DFT results

clean (110) surface of tungsten, reaction Hf(NMe2)4 → C8H23HfN4* + H* (by C-H scission; Hf(NMe2)4 = tetrakis(dimethylamido)hafnium) at a full inhibitor layer of (tert-butyl)(dimethylamino)dimethylsilane (bound by SiMe2(tBu)(NMe2) → SiC8H20N* + ½ H2; 2.0 per nm²), less one molecule per cell,, in-plane cell area 1.48 nm² / r2SCAN+rVV10 (remark: not checked against measurements) / adsorbed-product state energy with respect to the isolated reactants -2.77 eV